{"formula": "PrNiO3 perovskite", "sg": "#62", "xc": "r2SCAN+U", "per-atom electron population of the occupied Pr(5d) states": 1.2, "centroid of the occupied Pr 5d PDOS (EF = 0) [eV]": -3.31, "per-atom electron population of the occupied Ni(3d) states": 8.0, "centroid of the occupied Ni 3d PDOS (EF = 0) [eV]": -3.82, "per-atom electron population of the occupied O(2p) states": 4.9, "centroid of the occupied O 2p PDOS (EF = 0) [eV]": -2.97}
{"formula": "LaH(CN2)", "sg": "#11", "xc": "r2SCAN", "per-atom electron population of the occupied N(2p) states": 3.8, "occupied N 2p band center relative to the valence band maximum [eV]": -3.22, "per-atom electron population of the occupied H(1s) states": 1.2, "occupied H 1s band center relative to the valence band maximum [eV]": -1.18}
{"formula": "InGaO3", "sg": "#148", "xc": "r2SCAN", "per-atom electron population of the occupied Ga(4p) states": 0.7, "occupied Ga 4p band center relative to the valence band maximum [eV]": -3.09, "per-atom electron population of the occupied O(2p) states": 4.9, "occupied O 2p band center relative to the valence band maximum [eV]": -1.95}
{"formula": "Na2TlYI6", "sg": "#146", "xc": "r2SCAN+rVV10", "per-atom electron population of the occupied Tl(6s) states": 2.0, "occupied Tl 6s band center relative to the valence band maximum [eV]": -3.82, "per-atom electron population of the occupied Tl(6p) states": 1.0, "per-atom electron population of the occupied Y(4d) states": 1.7, "per-atom electron population of the occupied I(5p) states": 5.4, "occupied I 5p band center relative to the valence band maximum [eV]": -1.45}
{"formula": "BaMg4Zn4", "sg": "#137", "xc": "r2SCAN", "per-atom electron population of the occupied Ba(5p) states": 6.0, "centroid of the occupied Ba 5p PDOS (EF = 0) [eV]": -13.99, "per-atom electron population of the occupied Zn(3d) states": 10, "centroid of the occupied Zn 3d PDOS (EF = 0) [eV]": -7.44}
{"formula": "Ti4PN2", "sg": "Cmcm", "xc": "r2SCAN", "per-atom electron population of the occupied Ti(3d) states": 2.8, "centroid of the occupied Ti 3d PDOS (EF = 0) [eV]": -2.75, "per-atom electron population of the occupied P(3p) states": 3.8, "centroid of the occupied P 3p PDOS (EF = 0) [eV]": -4.64, "per-atom electron population of the occupied N(2p) states": 4.2, "centroid of the occupied N 2p PDOS (EF = 0) [eV]": -5.35}
{"formula": "(NH4)2Nd2(CO3)(C2O4)3·2H2O", "sg": "#2", "xc": "r2SCAN+rVV10", "per-atom electron population of the occupied N(2p) states": 4.2, "occupied N 2p band center relative to the valence band maximum [eV]": -7.38, "per-atom electron population of the occupied H(1s) states": 0.4, "occupied H 1s band center relative to the valence band maximum [eV]": -7.42, "per-atom electron population of the occupied Nd(5d) states": 1.2, "occupied Nd 5d band center relative to the valence band maximum [eV]": -3.86}
{"formula": "Nb2Ni2Zn", "sg": "#127", "xc": "r2SCAN", "per-atom electron population of the occupied Nb(4d) states": 4.5, "centroid of the occupied Nb 4d PDOS (EF = 0) [eV]": -2.66, "per-atom electron population of the occupied Ni(3d) states": 8.7, "centroid of the occupied Ni 3d PDOS (EF = 0) [eV]": -2.77, "per-atom electron population of the occupied Zn(3d) states": 9.9, "centroid of the occupied Zn 3d PDOS (EF = 0) [eV]": -7.21}
{"formula": "YHf2Pd9", "sg": "#123", "xc": "r2SCAN", "per-atom electron population of the occupied Y(4d) states": 2.0, "centroid of the occupied Y 4d PDOS (EF = 0) [eV]": -2.96, "per-atom electron population of the occupied Hf(5d) states": 2.7, "centroid of the occupied Hf 5d PDOS (EF = 0) [eV]": -3.35, "per-atom electron population of the occupied Pd(4d) states": 9.3, "centroid of the occupied Pd 4d PDOS (EF = 0) [eV]": -3.19}
{"formula": "La5Rh2Ga5", "sg": "#12", "xc": "r2SCAN", "per-atom electron population of the occupied Ga(4s) states": 1.2, "centroid of the occupied Ga 4s PDOS (EF = 0) [eV]": -6.11, "per-atom electron population of the occupied Ga(4p) states": 2.0, "centroid of the occupied Ga 4p PDOS (EF = 0) [eV]": -1.78}
{"formula": "Ti3NbN4", "sg": "Pm-3m", "xc": "r2SCAN", "per-atom electron population of the occupied Ti(3d) states": 2.5, "centroid of the occupied Ti 3d PDOS (EF = 0) [eV]": -3.91, "per-atom electron population of the occupied Nb(4d) states": 3.3, "centroid of the occupied Nb 4d PDOS (EF = 0) [eV]": -4.87, "per-atom electron population of the occupied N(2p) states": 4.2, "centroid of the occupied N 2p PDOS (EF = 0) [eV]": -5.79}
{"formula": "Zr6GaSb2", "sg": "P-62m", "xc": "r2SCAN", "per-atom electron population of the occupied Sb(5s) states": 1.5, "centroid of the occupied Sb 5s PDOS (EF = 0) [eV]": -10.25, "per-atom electron population of the occupied Sb(5p) states": 3.7, "centroid of the occupied Sb 5p PDOS (EF = 0) [eV]": -3.62}
{"formula": "Ti6Al2C", "sg": "#225", "xc": "r2SCAN", "per-atom electron population of the occupied Ti(3d) states": 2.9, "centroid of the occupied Ti 3d PDOS (EF = 0) [eV]": -1.67, "per-atom electron population of the occupied Al(3p) states": 2.7, "centroid of the occupied Al 3p PDOS (EF = 0) [eV]": -2.37, "per-atom electron population of the occupied C(2p) states": 3.4, "centroid of the occupied C 2p PDOS (EF = 0) [eV]": -3.76}
{"formula": "iron oxyfluoride", "sg": "#62", "xc": "r2SCAN+U", "per-atom electron population of the occupied Fe(3d) states": 5.6, "occupied Fe 3d band center relative to the valence band maximum [eV]": -5.29, "per-atom electron population of the occupied O(2p) states": 5.2, "occupied O 2p band center relative to the valence band maximum [eV]": -2.25, "per-atom electron population of the occupied F(2p) states": 5.7, "occupied F 2p band center relative to the valence band maximum [eV]": -3.78}
{"formula": "YAu3Al2", "sg": "#65", "xc": "r2SCAN", "per-atom electron population of the occupied Y(4d) states": 2.1, "centroid of the occupied Y 4d PDOS (EF = 0) [eV]": -2.63, "per-atom electron population of the occupied Au(5d) states": 9.6, "centroid of the occupied Au 5d PDOS (EF = 0) [eV]": -5.46, "per-atom electron population of the occupied Al(3p) states": 2.6, "centroid of the occupied Al 3p PDOS (EF = 0) [eV]": -3.89}
{"formula": "C13H17NO2Se", "sg": "P-1", "xc": "r2SCAN+rVV10", "per-atom electron population of the occupied C(2p) states": 2.8, "occupied C 2p band center relative to the valence band maximum [eV]": -5.49, "per-atom electron population of the occupied H(1s) states": 0.7, "occupied H 1s band center relative to the valence band maximum [eV]": -5.81, "per-atom electron population of the occupied O(2p) states": 4.3, "occupied O 2p band center relative to the valence band maximum [eV]": -5.08}